Relaxed structures from a DFT study of the reaction Si-O + HBr → Si-Br + H-O of one molecule with one Si-O bond in amorphous La2Si2O7

They can include metastable forms, forms that only their symmetry keeps from distorting, and reference structures, such as a clean host or a free molecule. Many lattices were held, and may come from another functional. Learned potentials proposed many of the starting structures, and made any amorphous part.

A cell of the film with the gas or its products, at a minimum along the reaction's path (1 Br, 1 H, 20 La, 70 O and 20 Si atoms), relaxed in r2SCAN+rVV10:
112
Lattice="11.6534 -0.298 -0.0912 -0.302 11.5676 0.1782 -0.0929 0.1776 11.7196" pbc="T T T"
O 10.364 2.383 -0.025
O 5.126 3.166 0.138
La 6.515 5.521 0.137
O 1.015 7.336 0.149
O 1.274 2.419 0.242
Si 3.126 10.785 0.211
Si 0.065 3.428 0.524
Br 2.837 5.003 0.645
La 9.132 8.647 0.711
La 8.114 2.063 0.772
O 10.49 6.204 1.244
O 9.914 10.977 1.216
O 5.314 7.829 1.463
Si 5.417 2.934 1.701
H 2.171 4.233 1.664
O 3.655 10.897 1.73
La 2.975 7.68 1.848
O 5.988 1.469 2.012
O 6.723 3.903 1.951
O 0.109 3.947 2.087
O 7.504 6.633 2.166
O 7.496 9.24 2.304
Si 10.028 0.011 2.548
Si 6.532 7.932 2.532
O 8.499 0.515 2.712
O 11.062 1.286 2.718
O 4.233 3.411 2.695
O 9.242 3.166 2.8
Si 10.849 6.61 2.794
O 10.144 8.079 2.914
Si 10.79 2.863 3.092
O 0.776 7.187 3.19
Si 3.027 10.856 3.229
O 1.527 11.495 3.239
O 3.219 5.907 3.37
O 2.781 9.271 3.54
La 7.916 4.868 3.73
Si 4.063 4.609 3.832
O 10.343 5.502 3.82
O 10.169 10.56 3.889
O 4.2 0.065 4.146
La 6.548 0.64 4.145
O 6.214 7.974 4.128
La 0.448 9.531 4.173
O 11.519 3.029 4.527
O 5.481 4.979 4.492
La 8.563 8.941 4.629
La 1.77 1.649 4.678
O 2.975 3.815 4.779
La 1.117 5.341 4.978
O 8.256 6.674 5.534
O 7.112 2.365 5.69
O 10.607 8.408 5.792
O 8.045 11.058 5.766
O 8.735 4.266 6.142
O 0.973 10.917 6.057
O 3.249 1.557 6.335
La 5.764 6.939 6.262
O 5.61 10.848 6.3
O 1.298 7.568 6.356
O 10.781 5.935 6.548
O 3.402 6.038 6.463
Si 9.125 5.8 6.583
O 3.713 8.63 6.732
Si 7.37 3.505 6.832
Si 11.398 7.45 6.792
O 0.393 1.468 6.918
Si 7.027 10.481 6.921
La 9.484 1.288 7.032
O 1.49 3.908 7.019
La 3.969 3.594 7.06
O 6.21 4.581 7.065
Si 2.788 7.39 7.087
La 3.445 11.002 7.061
O 7.331 8.92 7.201
Si 0.229 11.366 7.452
O 10.346 10.753 7.733
Si 0.649 2.852 7.878
O 10.78 3.014 8.078
O 8.72 6.143 8.099
O 8.013 2.859 8.156
O 7.405 11.42 8.216
O -0.272 8.252 8.377
O 1.301 10.974 8.603
O 5.214 7.036 8.655
O 2.595 7.209 8.738
O 4.655 1.877 8.831
La 9.128 8.415 9.05
O 1.31 2.279 9.221
O 3.673 4.765 9.223
O 4.826 10.763 9.153
Si 3.927 6.348 9.386
La 9.474 4.318 9.598
Si 7.987 0.019 9.655
Si 5.206 0.645 9.683
O 9.319 0.882 9.739
La 1.091 9.118 10.135
O 6.722 0.848 10.324
O 10.253 6.672 10.415
La 5.527 8.794 10.461
O 7.705 10.11 10.468
La 3.107 2.836 10.565
O 10.595 9.545 10.654
La 11.398 0.388 10.848
O 4.196 6.77 10.93
O 7.495 7.577 10.934
O 4.183 0.575 10.986
O 7.931 4.165 11.176
O -0.039 4.993 11.339
O 3.355 9.464 11.394
Si 11.272 6.281 11.583
O 1.466 11.156 11.667

A cell of the film with the gas or its products, at a minimum along the reaction's path (1 Br, 1 H, 20 La, 70 O and 20 Si atoms), relaxed in r2SCAN+rVV10:
112
Lattice="11.6534 -0.298 -0.0912 -0.302 11.5676 0.1782 -0.0929 0.1776 11.7196" pbc="T T T"
Si 0.396 3.338 0.28
La 6.498 5.522 0.285
O 4.89 3.417 0.402
La 8.212 1.91 0.535
La 9.243 8.762 0.678
O 10.07 11.115 1.033
O 10.879 5.705 1.284
O 5.483 7.997 1.359
La 3.146 7.403 1.571
O 3.678 11.148 1.556
O 6.151 1.371 1.731
Si 5.529 2.843 1.764
H 10.181 4.133 1.944
O 6.861 3.791 2.024
Br 1.446 4.035 2.16
O 7.48 6.572 2.275
Si 10.109 -0.012 2.395
O 9.653 3.458 2.42
O 7.669 9.192 2.351
O 8.58 0.51 2.494
O 4.163 5.59 2.501
Si 6.595 7.96 2.544
O 10.42 7.97 2.604
Si 11.059 6.488 2.743
O 11.053 1.282 2.857
O 4.622 3.005 3.118
O 2.875 9.194 3.122
Si 3.218 10.796 3.067
O 0.972 7.024 3.267
O 1.735 11.481 3.285
Si 10.313 2.519 3.643
O 10.228 10.409 3.617
Si 4.334 4.554 3.714
La 7.932 4.831 3.839
O 10.36 5.574 3.858
La 0.614 9.505 4.031
La 6.67 0.856 4.132
O 6.227 8.035 4.127
O 4.223 11.357 4.172
La 1.848 1.765 4.483
O 8.997 2.235 4.514
O 11.486 3.025 4.63
O 2.991 4.207 4.588
La 8.636 8.968 4.594
O 5.552 5 4.692
La 0.978 5.325 5.155
O 8.252 6.727 5.594
O 10.703 8.433 5.633
O 8.146 11.096 5.69
O 6.697 2.547 5.94
O 3.427 1.669 5.991
O 0.976 10.949 5.963
O 8.673 4.321 6.241
La 5.794 7.072 6.318
O 5.736 11.019 6.311
O 1.3 7.588 6.418
O 3.48 6.156 6.47
O 10.739 6.009 6.594
Si 9.086 5.851 6.663
O 3.688 8.731 6.722
La 9.543 1.502 6.775
O 0.566 1.557 6.795
Si 11.383 7.535 6.756
La 4.13 3.697 6.86
Si 7.149 10.597 6.9
La 3.528 11.102 6.9
Si 7.29 3.612 7.003
O 1.613 3.965 7.015
Si 2.809 7.465 7.111
O 7.409 9.027 7.204
O 6.264 4.801 7.329
Si 0.296 11.459 7.367
Si 0.762 2.874 7.831
O 10.411 11.02 7.757
O 7.883 0.001 7.992
O 10.888 3.025 8.068
O 8.07 2.902 8.22
O 8.72 6.169 8.188
O 11.276 8.076 8.23
O 1.341 11.002 8.529
O 4.635 1.944 8.699
O 5.222 7.224 8.78
O 2.617 7.274 8.764
O 4.803 10.779 9.035
O 1.436 2.284 9.15
O 3.777 4.866 9.12
La 9.047 8.377 9.104
Si 3.955 6.431 9.441
Si 5.106 0.665 9.544
Si 7.943 0.111 9.629
La 9.494 4.286 9.634
O 9.161 1.031 10.095
La 1.107 9.103 10.06
O 6.597 0.859 10.243
O 7.677 10.171 10.383
La 11.467 0.363 10.513
La 3.228 3.04 10.476
O 10.4 6.535 10.487
La 5.574 8.875 10.548
O 10.591 9.526 10.562
O 3.99 0.633 10.764
O 4.131 6.711 11.038
O 7.59 7.615 11.004
O 0.463 4.92 11.138
O 7.881 4.144 11.167
O 3.377 9.502 11.353
Si -0.131 6.411 11.629
O 1.374 11.022 11.619
O 1.312 2.325 11.728
O 10.453 2.769 11.673
O 1.086 7.442 11.819
Si 2.965 11.007 11.832

A cell of the film after the reaction (1 Br, 1 H, 20 La, 70 O and 20 Si atoms), relaxed in r2SCAN+rVV10:
112
Lattice="11.6534 -0.298 -0.0912 -0.302 11.5676 0.1782 -0.0929 0.1776 11.7196" pbc="T T T"
O 10.494 2.597 -0.012
Si 0.352 3.353 0.078
La 6.512 5.533 0.333
O 4.969 3.47 0.466
La 8.203 1.897 0.57
La 9.194 8.738 0.689
O 9.958 11.109 1.014
O 10.886 5.65 1.276
O 5.457 8.006 1.409
O 3.648 11.177 1.545
La 3.112 7.392 1.568
O 6.136 1.363 1.765
Si 5.572 2.856 1.823
Br 1.661 3.944 1.836
H 10.194 4.082 1.9
O 6.925 3.763 2.081
O 7.469 6.584 2.325
Si 10.082 -0.024 2.394
O 9.681 3.433 2.426
O 7.649 9.2 2.384
O 8.573 0.54 2.559
O 4.123 5.607 2.566
Si 6.572 7.968 2.591
O 10.429 7.963 2.553
Si 11.066 6.486 2.698
O 11.093 1.233 2.788
O 2.871 9.2 3.117
Si 3.187 10.801 3.052
O 4.652 3.023 3.162
O 0.991 7.035 3.169
O 1.691 11.466 3.244
Si 10.438 2.502 3.596
O 10.199 10.381 3.599
Si 4.367 4.572 3.772
O 10.388 5.604 3.85
La 7.997 4.813 3.865
La 0.595 9.512 4.025
La 6.658 0.829 4.155
O 6.215 8.064 4.175
O 4.151 11.412 4.173
La 1.961 1.789 4.413
O 0.069 3.38 4.454
O 9.232 2.226 4.604
O 3.027 4.192 4.633
La 8.614 8.967 4.63
O 5.624 5.045 4.678
La 1.028 5.397 5.067
O 8.245 6.719 5.612
O 10.697 8.425 5.634
O 8.142 11.099 5.74
O 6.817 2.482 5.898
O 3.435 1.671 6.023
O 0.98 10.941 5.967
O 8.669 4.315 6.282
La 5.781 7.022 6.333
O 5.717 10.977 6.296
O 1.291 7.609 6.434
O 3.457 6.146 6.51
O 10.72 6.008 6.612
Si 9.073 5.848 6.688
O 3.685 8.723 6.717
La 9.536 1.466 6.841
O 0.566 1.592 6.753
Si 11.369 7.529 6.767
O 1.315 4.139 6.93
Si 7.122 10.579 6.923
La 3.509 11.091 6.907
Si 7.266 3.57 7.005
La 3.944 3.669 7.045
Si 2.798 7.471 7.13
O 7.404 9.011 7.216
O 6.187 4.706 7.328
Si 0.301 11.496 7.349
Si 0.851 2.884 7.813
O 10.423 11.042 7.771
O 7.817 -0.017 8.029
O 8.075 2.888 8.229
O 8.678 6.145 8.209
O 11.251 8.069 8.244
O 11.061 2.692 8.474
O 1.32 11.065 8.544
O 2.126 2.503 8.682
O 4.826 1.999 8.775
O 2.613 7.311 8.787
O 5.221 7.257 8.809
O 4.772 10.781 9.033
La 9.01 8.333 9.127
O 3.773 4.919 9.203
Si 3.952 6.485 9.482
Si 5.11 0.652 9.574
La 9.461 4.253 9.648
Si 7.903 0.066 9.666
O 9.09 1.03 10.111
La 1.094 9.131 10.055
O 6.566 0.733 10.366
O 7.701 10.121 10.389
La 11.327 0.294 10.467
La 3.329 3.061 10.548
O 10.257 6.602 10.546
La 5.546 8.898 10.604
O 10.566 9.514 10.566
O 3.941 0.631 10.745
O 0.302 4.966 10.99
O 7.522 7.604 11.046
O 4.127 6.772 11.077
O 1.182 2.367 11.246
O 7.881 4.143 11.188
O 3.324 9.515 11.367
Si -0.21 6.438 11.597
O 1.32 11.052 11.626
O 1.037 7.433 11.768
Si 2.911 11.024 11.831

A cell of the film after the reaction (1 Br, 1 H, 20 La, 70 O and 20 Si atoms), relaxed in r2SCAN+rVV10:
112
Lattice="11.8146 0.2902 0.0813 0.3112 12.132 0.1225 0.0809 0.1179 11.0929" pbc="T T T"
O 7.034 2.312 0.259
La 8.313 6.638 0.272
O 6.437 8.094 0.264
O 2.459 10.668 0.261
O 3.892 8.534 0.429
Si 5.05 7.341 0.631
O 11.161 1.923 0.723
O 10.933 11.128 0.708
La 3.416 3.089 0.79
O 1.055 3.661 0.835
O 9.647 8.858 0.882
Si 3.598 9.992 1.192
O 4.949 10.853 1.31
O 7.16 4.757 1.434
O 7.971 11.729 1.426
La 0.522 5.775 1.554
Si 6.882 3.177 1.663
La 0.881 11.97 1.803
O 5.409 2.666 2.147
O 3.087 5.031 2.15
O 5.002 6.993 2.231
O 1.19 7.723 2.432
O 2.239 1.623 2.489
O 8.356 7.119 2.529
La 5.93 0.27 2.659
O 2.972 9.677 2.685
O 7.988 2.756 2.815
La 9.632 10.545 2.779
O 10.285 0.464 2.963
O 7.165 9.563 2.955
Si 4.08 5.886 3.056
O 10.707 5.712 3.32
Si 1.542 8.988 3.329
O 0.352 10.092 3.26
Si 7.749 8.211 3.549
La 7.992 5.153 3.728
Si 1.851 1.901 4.001
O 5.199 5.023 3.967
O 3.343 6.81 4.128
O 5.291 11.052 4.377
La 9.726 1.829 4.545
O 0.367 2.194 4.476
O 6.779 7.38 4.517
La 4.848 8.739 4.523
O 9.074 8.729 4.49
O 7.815 12.351 4.612
O 2.968 2.722 4.856
Si 10.951 5.544 4.907
O 1.921 8.803 4.917
H 4.716 11.471 5.03
Br 2.536 11.932 4.995
O 9.743 4.498 5.321
O 0.651 4.935 5.31
O 5.326 1.512 5.497
Si 5.406 5.152 5.597
O 10.72 7.02 5.713
Si 6.707 0.663 5.831
O 6.943 4.753 5.883
Si 9.629 8.209 5.926
Si 4.084 2.434 6.046
La 2.271 6.684 6.194
O 4.545 3.955 6.376
O 4.806 6.421 6.369
O 10.833 12.204 6.543
O 7.834 1.501 6.642
La 0.776 10.15 6.564
O 4.783 9.484 6.705
O 8.44 7.534 6.804
O 10.258 9.408 6.796
O 6.616 11.491 6.923
O 10.518 2.59 7.003
La 0.924 3.198 6.967
O 3.286 1.904 7.311
La 8.405 3.744 7.542
Si 10.966 1.147 7.603
O 1.081 8.125 7.563
Si 5.745 10.249 7.693
O 0.732 0.93 7.765
La 8.959 11.341 7.898
O 1.232 5.28 7.995
O 7.048 9.299 8.214
O 10.233 5.137 8.301
Si 7.821 7.815 8.286
O 2.187 10.572 8.293
O 3.213 6.743 8.627
La 5.123 5.292 8.739
La 11.155 7.31 8.669
O 7.072 6.5 8.798
O 10.096 0.7 8.871
O 6.392 3.201 8.894
La 2.891 0.323 9.054
O 5.142 10.814 9.077
Si 2.171 5.646 9.29
O 9.006 8.047 9.354
O 7.158 0.635 9.54
La 2.212 8.837 9.65
O 11.817 3.554 9.684
O 3.017 4.357 9.746
Si 10.406 4.431 9.764
Si 6.285 1.958 9.941
O 9.171 3.423 9.906
O 11.584 9.339 9.977
O 9.2 10.703 10.073
O 1.253 6.516 10.313
O 4.755 1.642 10.363
O 1.817 1.579 10.744
O 10.503 5.64 10.862
O 4.902 6.147 10.873
Si 10.431 9.982 10.907
La 6.908 10.504 10.913
La 9.212 1.129 11.037
Si 0.581 2.595 10.995

A cell of the film after the gas was taken out (20 La, 70 O and 20 Si atoms), relaxed in r2SCAN+rVV10:
110
Lattice="11.8146 0.2902 0.0813 0.3112 12.132 0.1225 0.0809 0.1179 11.0929" pbc="T T T"
O 7.128 2.355 0.237
O 2.377 10.517 0.45
La 8.301 6.701 0.471
O 6.481 8.264 0.491
O 3.867 8.393 0.484
Si 5.162 7.364 0.719
O 11.068 1.942 0.802
O 1.015 3.685 0.832
La 3.373 3.008 0.889
O 9.229 9.07 0.924
O 10.817 11.123 0.864
Si 3.619 9.862 1.245
O 4.937 10.769 1.155
O 7.657 11.786 1.379
O 7.22 4.748 1.528
O 3.434 5.246 1.565
Si 7.01 3.145 1.677
La 1.021 5.688 2.023
La 0.802 11.971 2.009
O 5.525 2.651 2.157
O 5.107 6.989 2.344
La 5.414 0.34 2.505
O 2.917 1.014 2.6
O 1.055 8.01 2.581
O 8.129 2.756 2.822
O 8.358 7.085 2.778
O 3.272 9.542 2.83
La 9.091 10.719 2.843
Si 4.103 5.767 2.91
O 10.135 0.294 3.097
O 2.421 3.53 3.197
O 10.973 5.422 3.426
O 6.831 9.355 3.417
Si 1.769 9.071 3.519
Si 2.125 2.034 3.649
O 0.557 1.583 3.658
O 0.933 10.423 3.818
O 5.152 4.931 3.902
La 7.804 5.062 3.875
O 3.036 6.432 3.904
Si 7.734 8.108 3.859
La 10.096 2.03 4.346
O 7.361 12.099 4.314
La 4.828 8.344 4.636
O 9.088 8.792 4.595
O 6.901 7.177 4.879
Si 10.969 5.467 5.031
O 2.282 8.663 5.045
O 2.665 1.734 5.2
O 9.585 4.666 5.439
O 5.308 1.442 5.466
Si 6.73 0.625 5.619
O 0.552 4.672 5.614
Si 5.104 4.872 5.556
O 10.99 7.091 5.564
Si 9.919 8.284 5.904
O 6.593 4.427 5.986
Si 3.963 2.094 6.117
O 4.027 3.747 6.104
O 8.008 1.44 6.198
O 4.54 6.228 6.239
La 2.07 6.575 6.25
O 4.894 9.726 6.431
La 1.082 10.241 6.498
O 11.072 12.199 6.488
O 10.527 9.555 6.664
O 10.816 2.636 6.791
O 8.92 7.549 6.943
O 6.792 11.545 6.859
La 1.202 3.18 7.359
Si 11.106 1.198 7.497
La 8.412 3.618 7.489
Si 5.872 10.31 7.533
O 3.553 1.722 7.604
O 1.03 8.148 7.624
La 9.133 11.365 7.73
O 0.837 0.888 7.866
O 7.142 9.275 7.943
O 10.2 5.088 8.242
O 1.158 5.353 8.218
Si 7.883 7.796 8.183
O 7.018 6.483 8.337
O 2.3 10.519 8.409
O 10.043 0.909 8.675
La 5.145 5.309 8.761
O 3.209 6.755 8.779
La 11.068 7.273 8.814
O 6.319 3.196 8.908
O 5.274 10.79 8.945
La 2.978 0.198 9.285
O 7.211 0.702 9.463
Si 2.18 5.663 9.477
O 8.831 8.012 9.472
O 11.744 3.513 9.729
Si 10.329 4.418 9.722
O 9.125 3.367 9.804
O 3.029 4.314 9.758
La 2.068 8.778 9.799
Si 6.31 1.964 9.973
O 9.316 10.805 9.971
O 11.466 9.179 10.265
O 4.851 1.534 10.549
O 1.32 6.478 10.579
O 1.741 1.556 10.834
O 10.35 5.661 10.762
O 5.378 6.241 10.831
La 6.97 10.515 10.764
La 9.223 1.113 10.924
Si 10.316 10.013 11.033
Si 0.506 2.593 11.071
